O at the Σ7 (321)[-111] symmetric tilt grain boundary in bcc W, most stable interstitial site, one solute atom per 0.94 nm² by r²SCAN (remark: this method missed its lab check) → ΔE<sub>seg</sub> from a bulk W interstitial site (negative = attractive) -3.05 eV
O segregated to the coincidence interface between W(001) and TiN(001), areal solute density 1/0.80 nm⁻², commensurate 8:9 surface cells, θ = 45°, ε(TiN) = -0.2%, -0.2% by r²SCAN (remark: not checked against measurements; an idealized interface, with no sites tried inside the TiN) → energy change on moving the solute from an interstitial site in bulk W to the most stable segregation site -3.96 eV